{"formula": "RbTaOIBr3", "sg": "P1, triclinic", "xc": "rVV10", "remark": "doubtful", "reciprocal of the direction-averaged inverse hole effective mass [m₀]": 1.045}
{"formula": "CsKS2 (cesium potassium sulfide)", "sg": "Imm2, orthorhombic", "xc": "DFT (PBEsol)", "remark": "doubtful: two programs disagree under PBEsol", "reciprocal of the direction-averaged inverse hole effective mass [m₀]": 2.279}
{"formula": "SnCdS2 (tin cadmium sulfide)", "sg": "C2, monoclinic", "xc": "optB88-vdW", "reciprocal of the direction-averaged inverse hole effective mass [m₀]": 0.509}
{"formula": "CsYRuH6 (cesium yttrium ruthenium hydride)", "sg": "F-43m, cubic", "xc": "revTPSS", "remark": "doubtful", "reciprocal of the direction-averaged inverse hole effective mass [m₀]": 6.078}
{"formula": "LiCu2PSe4", "sg": "I-42m", "xc": "HLE17", "remark": "doubtful", "reciprocal of the direction-averaged inverse hole effective mass [m₀]": 0.453}
{"formula": "β-silyl rubidium", "xc": "DFT (r2SCAN)", "reciprocal of the direction-averaged inverse hole effective mass [m₀]": 1.079, "Voigt–Reuss–Hill shear modulus [GPa]": 7.50, "isotropic Young's modulus in the Voigt–Reuss–Hill (VRH) scheme [GPa]": 18.62, "ν_VRH": 0.242, "polycrystalline longitudinal sound velocity [km/s]": 3.221}
{"formula": "Nb2MoO8 (niobium molybdenum oxide)", "sg": "P1, triclinic", "xc": "DFT (PBEsol)", "reciprocal of the direction-averaged inverse hole effective mass [m₀]": 2.080, "Voigt–Reuss–Hill shear modulus [GPa]": 54.80, "isotropic Young's modulus in the Voigt–Reuss–Hill (VRH) scheme [GPa]": 146.0, "ν_VRH": 0.332, "polycrystalline longitudinal sound velocity [km/s]": 7.014}
{"formula": "YAgTeSe", "sg": "Cmm2, orthorhombic", "xc": "DFT (r2SCAN)", "reciprocal of the direction-averaged inverse hole effective mass [m₀]": 0.485, "maximum zone-centre vibrational frequency of the computational cell [cm⁻¹]": 183.4}
{"formula": "Sc2B2O4SeS", "sg": "Cm", "xc": "AK13", "remark": "doubtful", "reciprocal of the direction-averaged inverse hole effective mass [m₀]": 1.300}
{"formula": "La2In2O2Se3S", "sg": "Pmc2_1, orthorhombic", "xc": "DFT (PBEsol)", "reciprocal of the direction-averaged inverse hole effective mass [m₀]": 1.451}
{"formula": "Cs2PbZn2Se3S", "sg": "Cm, monoclinic", "xc": "DFT (PBEsol)", "reciprocal of the direction-averaged inverse hole effective mass [m₀]": 0.988, "Voigt–Reuss–Hill shear modulus [GPa]": 16.11, "isotropic Young's modulus in the Voigt–Reuss–Hill (VRH) scheme [GPa]": 40.22, "ν_VRH": 0.249, "polycrystalline longitudinal sound velocity [km/s]": 2.942}
{"formula": "MgCdBe4Te6", "sg": "P3m1", "xc": "DFT (PBEsol)", "reciprocal of the direction-averaged inverse hole effective mass [m₀]": 0.385, "Voigt–Reuss–Hill shear modulus [GPa]": 24.93, "isotropic Young's modulus in the Voigt–Reuss–Hill (VRH) scheme [GPa]": 64.14, "c11 [GPa]": 84.71, "c12 [GPa]": 29.24}